Calculated properties

LDA predicts that thortveitite-type In2O7Si2 (under biaxial strain of +3% in the (100) plane) has an energy relative to the unstrained structure of 14.47 meV atom⁻¹ and an average in-plane stress (tensile positive) of 6.656 GPa. r²SCAN gives Al3GaO6 (space group Cm, No. 8) (under biaxial strain of -3% in the (010) plane) a lowest q = 0 optical phonon frequency ν_opt (minus sign if imaginary) of 164.4 cm^-1. SevenNet-0 (machine-learned potential) predicts that HfO4W (space group Pc, No. 7) has a V/N of 12 Å³/atom. MACE-MPA-0 (machine-learned potential) gives O6Pb2SnTa (space group P4/mmm, No. 123) a V/N of 14 Å³/atom. GW (G₀W₀@LDA) predicts that β-GaN has a theoretical lowest direct band-gap energy E_dir of 3.068 eV. Measurements on it find a band gap of 3.3 eV (zincblende, 0 K). r²SCAN gives In4O4SSe (space group P-6m2, No. 187) (under biaxial strain of -0.5% in the (0001) plane) a lattice constant a of 3.652 Å, a unit-cell parameter c of 13.23 Å, a volumetric mass density of 6.893 g/cm³, a nearest-neighbor distance averaged over all atoms of 2.312 Å, a shortest center-to-vertex distance in the In coordination polyhedron of 2.184 Å and a longest In–neighbour distance in the first coordination sphere of 2.289 Å. PET-OMAD-S (machine-learned potential) predicts that CGe3Sn4 (space group Pm, No. 6) has a formation energy from the elements of 0.4 eV/atom. GGA-PBE predicts that Mg2SnSiN4 (space group Pc) has an electron effective mass of 0.26 m_0. GLLB-SC gives MgS3Zn2 (space group P3m1, No. 156) a theoretical band gap of 4.1 eV. rev-vdW-DF2 gives BN (space group P-6m2, No. 187) an elastic tensor component C33 of 36.11 GPa, an elastic tensor component C44 of 6.21 GPa and a Poisson's ratio from the Hill-averaged bulk and shear moduli of 0.220. Measurements on BN (cubic, F-43m) find a Poisson's ratio of 0.15. SevenNet-0 (machine-learned potential) predicts that β-Ge3N4 (P63 before optimization) has a V/N of 13 Å³/atom. GGA-PBEsol gives AgF6Ge (space group P-1, No. 2) (in the AgSnF6 lattice) a nearest-neighbor distance averaged over all atoms of 1.860 Å and an average of the 6 shortest interatomic distances from the Ge site of 1.830 Å. GGA-PBEsol predicts that HfO6Pb2Ti (space group I4mm, No. 107) has a formation energy from the elements of -2.5 eV/atom. MACE-MPA-0 (machine-learned potential) gives HfO8Ti3 (space group Pmmm, No. 47) a V/N of 11 Å³/atom. PET-OMat-S (machine-learned potential) predicts that Mn2Ni4PdPt (space group Pmm2, No. 25) (remark: without LO-TO splitting) has a maximum zone-center phonon frequency (no LO-TO splitting) of 264 cm^-1. GGA-PBE gives AgAu4GaLa2 (space group R-3m, No. 166) a lattice constant a of 5.166 Å, a unit-cell parameter c of 23.72 Å, a volumetric mass density of 11.29 g/cm³ and a nearest-neighbor distance averaged over all atoms of 2.883 Å. SCAN predicts that BiCuTe2 (space group R3m, No. 160) has a density of states N(E) averaged over approximately EF ± 0.2 eV of 0.265 states/eV per atom. r²SCAN+D4 gives CdMg2Se4Zn (space group Cm, No. 8) an electron effective mass of 0.17 m_0. GGA-PBEsol predicts that BaO6SrTi2 (space group Fm-3m, No. 225) (under biaxial strain of +1.5% in the (111) plane) has an energy relative to the unstrained structure of 5.999 meV atom⁻¹ and an average in-plane stress (tensile positive) of 5.476 GPa. HSEsol predicts that AlLaO3 (space group P63/mmc, No. 194) has a theoretical band gap of 4.8 eV. In experiments on AlLaO3 (perovskite), the band gap is 5.6 eV (d-state bandgap). HSE06 gives Cs2GeCl3I3 (space group R3m) a theoretical band gap of 1.1 eV. GGA-PBE predicts that Li4O4Ti (space group Cmcm, No. 63) (uniaxially strained by +1% along [001]) has a V/N of 10 Å³/atom. GGA-PBE predicts that B2O6SnSr (space group R-3, No. 148) (in the CaB2SnO6 lattice) has a nearest-neighbor distance averaged over all atoms of 1.551 Å and an average of the 6 shortest interatomic distances from the Sr site of 2.462 Å. PW91 predicts that Cu2PbO2 (space group C2/c) (remark: doubtful) has a harmonic mean of the directional hole effective masses of 1.484 m_0. SevenNet-0 (machine-learned potential) predicts that Al2CoPt (space group P4/mmm, No. 123) has a bulk elastic modulus of 169 GPa. GGA-PBEsol predicts that MoN6Nb5 (space group P-6m2, No. 187) (under biaxial strain of +1.6% in the (0001) plane) has an out-of-plane strain normal to (0001) of -0.601 %. LDA predicts that In2STe (space group Ama2, No. 40) has a V/N of 27 Å³/atom. LDA predicts that HfSSe (space group P63mc) (at 1 GPa) has a density of states N(E) averaged over approximately EF ± 0.2 eV of 0.174 states/eV per atom. PET-OMAD-S (machine-learned potential) predicts that GaIn2SeTe2 (space group P3m1, No. 156) (under biaxial strain of -4.5% in the (0001) plane, other dimensions fixed) has an energy relative to the unstrained structure of 39.67 meV atom⁻¹ and an average in-plane stress (tensile positive) of -6.017 GPa. GGA-PBE gives La2LuAlO6 (space group R-3) (-2.25% biaxial strain in the (0001) plane) an out-of-plane strain normal to (0001) of 1.982 %. SevenNet-0 (machine-learned potential) gives Co2Fe3Pd (space group P-3m1, No. 164) a lowest q = 0 optical phonon frequency ν_opt (minus sign if imaginary) of 70.41 cm^-1. rev-vdW-DF2 predicts that BN2Sc (space group R32, No. 155) (at 12 GPa) has a theoretical band gap of 0.0 eV.